OH-terminated α-cristobalite SiO2(101) with 4.9 single Si-OH groups per nm², band of the C-C stretch of CH3 bonded to C (mixed with the N-C stretch of CH3 bonded to N; the higher in wavenumber of 2 such; 3 modes per cell) at the reacting site after the step O-H* + Hf(NEtMe)4 → O-Hf(NEtMe)3* + HNEtMe, 1.6 nm² cell
functional: r²SCAN+rVV10
remark: such values missed their lab check in r2SCAN+rVV10; the product may have lower forms
harmonic wavenumber of the band's lowest mode: 1008 cm-1
harmonic wavenumber of the band's highest mode: 1072 cm-1

β-Si3N4(0001) with 6.0 NH2 and 6.0 NH per nm², band of the rock of NH2 bonded to Si (mixed with the antisymmetric Si-N stretch of NH bonded to two Si; 2 modes per cell) at the reacting site before the step N-H* + SiH3(NiPr2) → N-SiH3* + HNiPr2, 1.5 nm² cell
functional: r²SCAN+rVV10
remark: such values missed their lab check in r2SCAN+rVV10; less sure, as it couples to atoms that were held
harmonic wavenumber of the band's lowest mode: 883 cm-1
harmonic wavenumber of the band's highest mode: 890 cm-1